Simulation summary

W3Mo5 [Pmmm] by PBE -> DOS within ~0.4 eV of E_F 0.582 states/eV per atom